DFT results

Task: estimate the r²SCAN shifted to the HSE06 gap result for Al2SnO(BO3)2 (space group R32).
Answer: absorption threshold for vertical transitions at α = 1 μm⁻¹ 5.18 eV, theoretical E_onset − Eg 0.12 eV, absorption threshold for vertical transitions at α = 10 μm⁻¹ 5.18 eV, α at 589 nm (direct transitions only) 0.00 per μm and ideal solar cell efficiency for a 0.5 μm thick absorber with direct absorption only 0.0 %